## F diffusion along the coincidence interface of Ru(0001) with Si-terminated 3C-SiC(111), lattices matched 4:3 by surface cells, in-plane rotation 30°, SiC lattice strained to fit by 1.4% and 1.4%
RPBE results
remark: the same calculation in r2SCAN missed its lab check; an idealized interface
relative stability of substitutional F (energy above the lowest-energy F state there): 0.00 eV
relative energy of interstitial F, referenced to the most stable F state there: 0.98 eV